compound  system  method  remark  result
an extra O atom in amorphous Hf41Si11N48  in one cell, at the highest saddle of the easiest endless path, with nearby atoms Si 1.69, Si 1.73, Hf 2.34 Å away, without zero-point energy  PBEsol on rescaled r²SCAN geometries  not checked against measurements; for H in metallic glasses such barriers are mostly above the measured ones; a learned potential made the glass  activation energy of permeability (per atom, from triplet-state O2 gas) -2.63 eV; activation barrier for diffusion 2.88 eV
excess chlorine atom in a-TiSi  in one cell, at the highest saddle of the easiest endless path, with nearby atoms Ti 2.22, Ti 2.43, Si 2.53, Ti 2.75 Å away, without zero-point energy  r²SCAN  not checked against measurements; a saddle's energy may be too low, if the glass itself settled; an unconverged hop may be higher; for H in metallic glasses such barriers are mostly above the measured ones; a learned potential made the glass  activation energy Qp for permeation from gaseous Cl2 on a per-atom basis 1.95 eV
an extra C atom in amorphous Ir45Ta55  mean over cells, without zero-point energy  r²SCAN  not checked against measurements; for H in metallic glasses such barriers are mostly above the measured ones; a learned potential made the glass  permeation barrier per C atom with respect to diamond 1.38 eV; activation barrier for diffusion 2.82 eV
excess oxygen atom in a-W50Si20N30  in one cell, at the highest saddle of the easiest endless path, with nearby atoms Si 1.69, Si 1.99, W 2.04, W 2.46 Å away, without zero-point energy  PBEsol on rescaled r²SCAN geometries  not checked against measurements; for H in metallic glasses such barriers are mostly above the measured ones; a learned potential made the glass  activation energy of permeability (per atom, from triplet-state O2 gas) -0.41 eV; activation barrier for diffusion 2.61 eV
excess helium atom in a-Ta2N  highest transition state along the easiest infinite diffusion path in a single cell, Ta neighbor distances 1.82/2.05/2.19 Å, no ZPVE  RPBE on rescaled r²SCAN geometries  not checked against measurements; one hop may have a higher saddle; for H in metallic glasses such barriers are mostly above the measured ones; a learned potential made the glass  activation energy of permeability per atom relative to He gas 4.16 eV
excess fluorine atom in a-Ru80P20  average over simulation cells, zero-point energy not included  r²SCAN  not checked against measurements; leaves out a cell with no converged saddle; for H in metallic glasses such barriers are mostly above the measured ones; a learned potential made the glass  activation energy Qp for permeation from gaseous F2 on a per-atom basis 0.98 eV
excess nitrogen atom in a-Ta75Si25  in one cell, at the highest saddle of the easiest endless path, with nearby atoms Ta 1.96, Ta 1.97, Ta 2.05, Ta 2.08 Å away, without zero-point energy  PBEsol on rescaled r²SCAN geometries  not checked against measurements; for H in metallic glasses such barriers are mostly above the measured ones; a learned potential made the glass  activation energy Qp for permeation from gaseous N2 on a per-atom basis -0.84 eV; activation barrier for diffusion 2.40 eV
excess helium atom in a-Ti42Si8N50  in one cell, at the highest saddle of the easiest endless path, with nearby atoms Ti 1.80, N 1.97, Ti 2.07, Ti 2.11 Å away, without zero-point energy  r²SCAN  not checked against measurements; a cell of the glass isn't fully settled; the settled glass's own saddles weren't calculated, which makes the barrier unsure; for H in metallic glasses such barriers are mostly above the measured ones; a learned potential made the glass  activation energy of permeability per atom relative to He gas 2.85 eV; activation barrier for diffusion 2.37 eV
excess carbon atom in a-TaC  single cell, highest saddle of the easiest percolating path, neighbours C 1.39, Ta 2.02, Ta 2.05, Ta 2.31 Å, no ZPE  PBEsol on rescaled r²SCAN geometries  not checked against measurements; exchange with the host's own atoms wasn't searched, and may be easier; for H in metallic glasses such barriers are mostly above the measured ones; a learned potential made the glass  permeation barrier per C atom with respect to diamond 2.71 eV; activation barrier for diffusion 2.76 eV
excess helium atom in a-Ti35Si22N43  in one cell, at the highest saddle of the easiest endless path, with nearby atoms Si 1.95, N 1.97, N 1.99, Si 2.09, N 2.25, Ti 2.34, Ti 2.93 Å away, without zero-point energy  r²SCAN  not checked against measurements; for H in metallic glasses such barriers are mostly above the measured ones; a learned potential made the glass  activation energy of permeability per atom relative to He gas 2.81 eV; activation barrier for diffusion 2.28 eV
excess oxygen atom in a-W64B20N16  average over simulation cells, zero-point energy not included  RPBE on rescaled r²SCAN geometries  not checked against measurements; an unconverged hop may be higher; for H in metallic glasses such barriers are mostly above the measured ones; a learned potential made the glass  activation energy of permeability (per atom, from triplet-state O2 gas) -0.02 eV
excess oxygen atom in a-Ni60Nb40  in one cell, at the highest saddle of the easiest endless path, with nearby atoms Ni 1.89, Nb 2.02, Nb 2.03, Ni 2.17, Nb 2.29, Nb 2.57 Å away, without zero-point energy  r²SCAN  not checked against measurements; an unconverged hop may be higher; for H in metallic glasses such barriers are mostly above the measured ones; a learned potential made the glass  activation energy of permeability (per atom, from triplet-state O2 gas) -2.13 eV
excess helium atom in a-TaN  one supercell, rate-limiting saddle of the lowest-barrier percolating path, Ta at 1.81 and 2.00 Å and N at 2.08 Å nearby, without ZPE  RPBE on rescaled r²SCAN geometries  not checked against measurements; for H in metallic glasses such barriers are mostly above the measured ones; a learned potential made the glass  activation energy of permeability per atom relative to He gas 3.78 eV; activation barrier for diffusion 2.68 eV
excess nitrogen atom in a-Ru72B28  in one cell, at the highest saddle of the easiest endless path, with nearby atoms Ru 1.90, Ru 1.92, Ru 2.00, Ru 2.03, B 2.05 Å away, without zero-point energy  RPBE on rescaled r²SCAN geometries  not checked against measurements; for H in metallic glasses such barriers are mostly above the measured ones; a learned potential made the glass  activation energy Qp for permeation from gaseous N2 on a per-atom basis 2.17 eV
excess oxygen atom in a-Ti60Ni40  in one cell, at the highest saddle of the easiest endless path, with nearby atoms Ti 1.93, Ni 1.96, Ti 1.97, Ti 2.08 Å away, without zero-point energy  r²SCAN  not checked against measurements; for H in metallic glasses such barriers are mostly above the measured ones; a learned potential made the glass  activation energy of permeability (per atom, from triplet-state O2 gas) -3.85 eV; activation barrier for diffusion 1.99 eV
excess chlorine atom in a-Ru72B28  in one cell, at the highest saddle of the easiest endless path, with nearby atoms B 1.82, Ru 2.24, Ru 2.25, Ru 2.30, Ru 2.51, Ru 2.76, Ru 2.79, Ru 2.87 Å away, without zero-point energy  RPBE on rescaled r²SCAN geometries  not checked against measurements; for H in metallic glasses such barriers are mostly above the measured ones; a learned potential made the glass  activation energy Qp for permeation from gaseous Cl2 on a per-atom basis 4.66 eV
excess fluorine atom in a-Ru72B28  in one cell, at the highest saddle of the easiest endless path, with nearby atoms Ru 2.06, Ru 2.08, Ru 2.08, Ru 2.14, Ru 2.60 Å away, without zero-point energy  r²SCAN  not checked against measurements; for H in metallic glasses such barriers are mostly above the measured ones; a learned potential made the glass  activation energy Qp for permeation from gaseous F2 on a per-atom basis 1.51 eV